Computed values

Task: estimate the PET-OMAD-S (machine-learned potential) result for C6 Nb1 Ta5 (space group P-3m1).
Answer: elastic stiffness c44 203.6 GPa, Poisson's ratio from the Hill-averaged bulk and shear moduli 0.283, longitudinal sound velocity vl (polycrystalline) 6.108 km s⁻¹, transverse elastic wave velocity in the polycrystal 3.357 km s⁻¹ and Debye temperature from elastic constants 501.7 K